Simulation summary

Compound  Case  Functional  Remark  Result
near-interface O vacancy with 2 N substituted for 2 O beside it, for amorphous Al$_{2}$O$_{3}$ on amorphous InGaZnO$_{4}$  0.6 Å into the amorphous Al2O3 from interface 1  TASK  one site in one model; a metastable level in HSE06; includes a wider rearrangement of the stack; the same calculation in HSE06 missed its lab check  defect level (+2/+1) above E$_{V}$ of a-InGaZnO$_{4}$ 0.74 eV; defect level (+1/0) above E$_{V}$ of a-InGaZnO$_{4}$ 0.63 eV
an O vacancy near the interface of amorphous SiO2 on amorphous InGaZnO4  1.2 Å into the amorphous InGaZnO4 from interface 2, at a site bonded to 3 In  HISS  one site in one model; one charge is only metastable; the glass itself may hold the carrier; an unsure charge correction; the same calculation in HSE06 missed its lab check  defect level (0/-1) above E$_{V}$ of a-InGaZnO$_{4}$ 4.28 eV
oxygen vacancy (V_O) close to the interface between amorphous HfO$_{2}$ and amorphous InGaZnO$_{4}$  4.1 Å into the amorphous InGaZnO4 from interface 2, at a site bonded to 1 Ga + 3 In  HSE06  one site in one model; a metastable level; the glass itself may hold the carrier; this method missed its lab check  defect level (+1/0) above E$_{V}$ of a-InGaZnO$_{4}$ 2.53 eV; CTL (+1/0) depth below the a-InGaZnO$_{4}$ CBM 0.10 eV; defect level (+1/0) above E$_{V}$ of a-HfO$_{2}$ 1.98 eV; CTL (+1/0) depth below the a-HfO$_{2}$ CBM 3.57 eV